Within r2SCAN, Mg3In36CrN40 (Pm) (no spin) is found to have a volume of 15.4 Å³ per atom.
CeGeO4 (I41/amd) was studied in r2SCAN, where its volume equals 13.6 Å³ per atom.
La3Sb5O12 (I-43m) was studied in r2SCAN, where its volume equals 17.5 Å³ per atom.
CsC8 (P6222) was studied in r2SCAN+rVV10, where its volume equals 13.9 Å³ per atom.